Computed values

amorphous InGaZnO<sub>4</sub> with a low mass density of 5.53 g cm⁻³, In atom (bonded to 5 O; 3.69 Å from the defect) at interstitial H (charge +1; as a hydroxyl; nearest metals In at 2.6 Å, In at 2.6 Å, Zn at 2.8 Å, Ga at 3.0 Å and Ga at 3.0 Å); r²SCAN (remark: not checked against measurements; a learned potential made the glass; without the cell's charged background, about 0.2 eV higher per unit of positive charge; with the core hole its sign may differ); initial-state In 1s binding-energy shift (relative to its element's mean in the defect-free film): 0.56 eV; initial-state In 1s binding-energy shift (relative to the same atom without the defect): 0.03 eV
amorphous mixed oxide of indium, gallium and zinc in the atomic proportions 4:2:3, In atom (with a share of the trapped electrons; neighbours O at 2.18, 2.23, 2.23, 2.24 and 2.41 Å; nearest metal Zn at 2.85 Å; 4.45 Å from the defect) at interstitial H (charge -1; as a hydroxyl; nearest metals Zn at 2.6 Å, In at 2.6 Å, In at 2.7 Å, Ga at 2.8 Å and Ga at 3.1 Å); r²SCAN (remark: not checked against measurements; a learned potential made the glass; it may ionize in a larger cell; metals trap two of the electrons, and in HSE06 such forms are almost never as stable as charge +1; without the cell's charged background, about 0.2 eV higher per unit of positive charge; with the core hole its sign may differ); initial-state In 1s binding-energy shift (relative to its element's mean in the defect-free film): -0.10 eV; initial-state In 1s binding-energy shift (relative to the same atom without the defect): -0.29 eV
amorphous In-Ga-Zn oxide (In:Ga:Zn = 3:1:1), In atom (bonded to 6 O; 3.40 Å from the defect) at an O vacancy holding one H (charge +1; as H on metal; the missing O was bonded to 2 In, 1 Ga and 1 Zn; nearest metals Ga at 1.9 Å, In at 2.4 Å, In at 2.5 Å, Zn at 2.6 Å and In at 3.4 Å); r²SCAN (remark: not checked against measurements; a learned potential made the glass; without the cell's charged background, about 0.2 eV higher per unit of positive charge; with the core hole its sign may differ); initial-state In 1s binding-energy shift (relative to its element's mean in the defect-free film): 0.00 eV; initial-state In 1s binding-energy shift (relative to the same atom without the defect): 0.07 eV
amorphous In-Ga oxide (In:Ga = 3:1), In atom (bonded to 4 O; to 5 O without the defect; 3.24 Å from the defect) at interstitial H (charge +1; as a hydroxyl; nearest metals In at 2.4 Å, Ga at 2.7 Å, In at 2.7 Å, In at 2.8 Å and In at 2.9 Å); r²SCAN (remark: not checked against measurements; a learned potential made the glass; without the cell's charged background, about 0.2 eV higher per unit of positive charge; with the core hole its sign may differ); initial-state In 1s binding-energy shift (relative to its element's mean in the defect-free film): 0.31 eV; initial-state In 1s binding-energy shift (relative to the same atom without the defect): 0.19 eV
a-In<sub>2</sub>O<sub>3</sub>, In atom (bonded to 5 O; 2.66 Å from the defect) at an O vacancy (charge 0; the missing O was bonded to 4 In; nearest metals In at 2.0 Å, In at 2.0 Å, In at 2.4 Å, In at 2.7 Å and In at 4.0 Å); r²SCAN (remark: not checked against measurements; a learned potential made the glass; it may ionize in a larger cell; with the core hole its sign may differ); initial-state In 1s binding-energy shift (relative to its element's mean in the defect-free film): 0.27 eV; initial-state In 1s binding-energy shift (relative to the same atom without the defect): 0.02 eV
amorphous mixed oxide of indium, gallium and zinc in the atomic proportions 10:1:1, In atom (bonded to 5 O; 3.69 Å from the defect) at an O vacancy (charge +2; the missing O was bonded to 3 In; nearest metals In at 1.9 Å, In at 2.2 Å, In at 2.6 Å, In at 3.5 Å and In at 3.7 Å); r²SCAN (remark: not checked against measurements; a learned potential made the glass; the structure isn't a minimum in HSE06; includes a lasting rearrangement of the glass; without the cell's charged background, about 0.2 eV higher per unit of positive charge; with the core hole its sign may differ); initial-state In 1s binding-energy shift (relative to its element's mean in the defect-free film): 0.18 eV; initial-state In 1s binding-energy shift (relative to the same atom without the defect): 0.00 eV
amorphous In-Ga-Zn oxide (In:Ga:Zn = 2:1:1), In atom (bonded to 5 O; 3.81 Å from the defect) at an O vacancy holding two H (charge 0; as two H on metals; the missing O was bonded to 2 In and 2 Zn; nearest metals Zn at 2.0 Å, In at 2.1 Å, In at 2.2 Å, Zn at 2.5 Å and Zn at 3.4 Å); r²SCAN (remark: not checked against measurements; a learned potential made the glass; with the core hole its sign may differ); initial-state In 1s binding-energy shift (relative to its element's mean in the defect-free film): 0.27 eV; initial-state In 1s binding-energy shift (relative to the same atom without the defect): -0.15 eV